First-principles data

| crystal | system | method | remark | thermochemical threshold at 0 K [eV] |
|---|---|---|---|---|
| the gas-phase dissociative electron attachment e⁻ + HfCl3(acac) → HfCl3 + acac⁻ | acac: acetylacetonato | ωB97M-V//ωB97X-D3(BJ) | not checked against measurements | 2.87 |